First-principles data

Compound	Case	Method	Remark	Mean H-O ICOHP for added H bonded to 1 O [eV]	ICOBI bond index of the H–O bonds, averaged over added H with O coordination number 1
hydroxylated monoclinic ZrO2(001), with 7.5 bridging OH per nm², after adsorbing 5.6 HF per nm²	1.07 nm² cell	r²SCAN+rVV10	a lower structure may exist; a rebuilt layer, which a real surface needn't reach; from a provisional projection	-9.26	0.74